Crystal & Space group & Method & Formation energy [eV/atom] \\
\hline
cubic YB6 & Pm-3m, No. 221 & DFT-PBE & -0.41 \\